{"compound": "In3La2Te6Y", "space_group": "C2/m, No. 12", "method": "HSE06", "calculated least direct gap [eV]": 1.23, "calculated band gap with spin-orbit coupling [eV]": 0.41, "calculated least direct gap with spin-orbit coupling [eV]": 1.16}